Simulation summary

diffusion of the pair of substitutional Cu and a vacancy on Ti sites along the Σ17 (410)[001] symmetric tilt grain boundary in rock-salt TiN by GGA-PBEsol (remark: not checked against measurements) → segregation energy from the same defect in bulk TiN (negative if bound) -1.42 eV